First-principles data

4% biaxially tensile-strained free-standing ML 2H-MoS$_2$ containing one Ta_Mo defect / r2SCAN+rVV10 (remark: such values missed their lab check) / E(0/-) - E$_{VBM}$: 0.44 eV / E$_{CBM}$ - E(0/-): 0.44 eV / vacuum-aligned ε(0/-1): -5.46 eV
wurtzite GaN with 4.17% Dy on the cation sublattice, zero stress, one Ga$_{46}$Dy$_2$N$_{48}$ special quasirandom structure (SQS) / r2SCAN+rVV10 (remark: not checked against measurements) / lattice parameter a: 3.202 Å / c-axis lattice parameter: 5.200 Å
gas-phase reaction Rh(CH2CHCH2)3 → Rh(CH2CHCH2)2 + CH2CHCH2 / ωB97M-V//PBE0-D3(BJ) (remark: not checked against measurements; unsure, as CCSD(T) disagrees) / molar reaction enthalpy at 298 K: 208.2 kJ mol⁻¹
reaction B2* → 2 B* on Si-terminated C54-TiSi2(111) / rev-vdW-DF2 (remark: this method missed its lab check; the saddle has no imaginary mode on a rigid slab; the surface itself rearranges; the barrier may be too low, as DFT didn't follow the whole path) / activation energy (E$_a$) relative to the adsorbed reactant state: 1.56 eV
amorphous oxide of In and Zn in the atomic ratio 1:3, O atom (neighbours Zn at 1.99 Å (which has 4 O), In at 2.06 Å (4 O), In at 2.18 Å (5 O), In at 2.44 Å (5 O); 2.7 Å from the defect) at an O vacancy (charge 0; the missing O was bonded to 2 In and 1 Zn; nearest metals Zn at 1.6 Å, In at 1.9 Å, In at 2.3 Å, Zn at 2.7 Å and Zn at 3.1 Å), broadening of 1 eV, energy axis shifted so the ZnO peak matches experiment / r2SCAN with half a core hole (remark: such values missed their lab check; a learned potential made the glass; it may ionize in a larger cell) / oxygen K-edge photoabsorption onset (defined by σ reaching 0.25 Mb): 530.92 eV / spectral centroid E$_c$ of the oxygen K-edge absorption in the range 528 to 548 eV: 538.18 eV / energy of the 1st of 2 peaks in the oxygen K-edge X-ray absorption spectrum: 532.8 eV / position of the 2nd of 2 oxygen K-edge absorption peaks: 536.4 eV
solid In(tBu)3, molecular solid, P21/c, 4 f.u. per primitive cell / rev-vdW-DF2 (remark: this method missed its lab check on differences between like compounds; this functional's sublimation energies depend on the pseudopotentials) / magnitude of the static lattice energy (vibrations neglected): 94.8 kJ mol⁻¹ / sublimation enthalpy at 298 K, estimated as the static lattice energy magnitude minus 2RT: 89.9 kJ mol⁻¹ / negative of the intermolecular contribution to the lattice energy (−U$_{inter}$): 98.1 kJ mol⁻¹ / ΔE$_{relax}$ (isolated molecule, crystal geometry → optimized geometry): -3.2 kJ mol⁻¹
gas-phase formation of the bare Al⁺ ion via e⁻ + Al(O$_2$CH) → Al⁺ + O$_2$CH + 2e⁻ / r2SCAN-D4//ωB97X-D3(BJ) (remark: not checked against measurements) / E$_{th}$ (thermochemical, 0 K): 11.19 eV
(100) face of ZnCl$_2$ in the δ phase, reaction Zn* + pyridine(g) → Zn(py)* (py = pyridine) at a top Zn atom (originally bonded to 4 Cl), A = 1.82 nm² per surface cell / RPBE//r2SCAN+rVV10 (remark: not checked against measurements) / reaction energy of the ligand uptake step: -0.09 eV
SiOCH model surface of methylated a-SiO$_2$ (2.8 Si-CH$_3$/nm², 1.4 OH/nm²), tricarbonyl(trimethylenemethane)ruthenium adsorbed, slab cell with a surface area of 1.45 nm² / rev-vdW-DF2//r2SCAN+rVV10 (remark: not checked against measurements; one patch of a glass that a learned potential made; the slab may have a lower form) / molecular adsorption energy, E(surface + molecule) − E(surface) − E(molecule): -0.55 eV
BN (boron nitride) (F$\bar{4}$3m), v$_{\mathrm{B}}$ center, charge -2, spin 1/2, about C3v symmetry, nucleus: B with 4 N at 1.52 to 1.59 Å, 1.52 Å from the atom with the most spin, mean of 3 alike / HSE06 / ¹¹B nuclear quadrupole coupling eQV_zz/h: 0.53 MHz / EFG asymmetry (V$_{xx}$ − V$_{yy}$)/V$_{zz}$: 0.53 / ∫(ρ↑ − ρ↓) dV over the atom's Voronoi cell: -0.007 electrons / integrated s spin density inside the atomic PAW sphere: -0.004 electrons / site-projected net spin of p character (PAW sphere): -0.013 electrons
(0001)-oriented β-Si$_3$N$_4$ surface exposing 6.0 Si-H sites/nm² and 6.0 NH sites/nm², reaction Si-H* + BuSH → Si-SBu* + H2 (BuSH = butanethiol), 1.50 nm² supercell, gas pressure 10 Pa / transition-state theory on rev-vdW-DF2//r2SCAN+rVV10 (remark: this method missed its lab check on sticking probabilities) / log10 of the site-normalised net rate (s⁻¹) at 150 °C, parallel reactions not considered: -18.6 / log10 of the site-normalised net rate (s⁻¹) at 250 °C, parallel reactions not considered: -15.2 / log10 of the site-normalised net rate (s⁻¹) at 350 °C, parallel reactions not considered: -12.9 / log10 of the site-normalised net rate (s⁻¹) at 450 °C, parallel reactions not considered: -11.2
hexagonal 2H-MoS$_2$ (P63/mmc) with S sites 1% occupied by As (3.7×10²⁰ dopants/cm³), layered bulk crystal, periodic neutral dopants, pristine r2SCAN+rVV10 cell, no SOC / LAK on r2SCAN+rVV10 geometries (remark: not checked against measurements) / number of valence-band holes per acceptor: 1
amorphous oxide of In and Ga in the atomic ratio 1:2, O atom (bonded to 3 Ga; 2.55 Å from the defect) at an O vacancy (charge +2; the missing O was bonded to 2 In and 2 Ga; nearest metals In at 2.1 Å, Ga at 2.4 Å, Ga at 2.5 Å, In at 2.5 Å and Ga at 3.6 Å) / HSE06 on r2SCAN geometries (remark: such values missed their lab check; a learned potential made the glass) / ¹⁷O quadrupole coupling constant (C_Q): 4.39 MHz
SiN* → N* + Si* step on silicon-terminated CoSi$_2$(111) / harmonic transition-state theory on RPBE//rev-vdW-DF2 (remark: the surface itself rearranges) / log₁₀ of the forward rate constant k$_f$ (s⁻¹) at 200 °C: 1.9 / log₁₀ of the forward rate constant k$_f$ (s⁻¹) at 300 °C: 3.8 / log₁₀ of the forward rate constant k$_f$ (s⁻¹) at 400 °C: 5.1 / log10 of the reverse rate coefficient in s⁻¹ per surface site at 300 °C, for unit coverages of the reacting species: 11.2
the aqueous cleavage of the Si-Si bond of SiH(OSiH3)(SiH3)-SiH3 (a cluster model of silicon's native oxide) by water, 3 further explicit waters, in pure water, associative path / B3LYP-D4/C-PCM (remark: this method missed its lab check) / Gibbs free energy rise ΔG (25 °C, between the two barrier-defining points of ωB97M-V): 118.2 kJ mol⁻¹
Si$_{22}$C$_{22}$O$_{33}$H$_{66}$ model of organosilicate glass (SiCOH) with a methyl-to-silicon ratio of 1, reaction Si-CH3 + HF → Si-F + CH4 of one molecule with one Si-CH3 bond, attack on Si bonded to 2 O and 2 C, cleaving one 1.86 Å bond to C that carries 3 H and 1 Si, at 110°, 111° and 112° to that bond, site chosen for low TS energy / r2SCAN on r2SCAN+rVV10 geometries (remark: the same calculation in r2SCAN+rVV10 missed its lab check on reaction energies; the glass is a bond-switching model) / reaction energy ΔE (from the isolated molecule and bare glass, byproduct released as gas, negative if favorable): -1.79 eV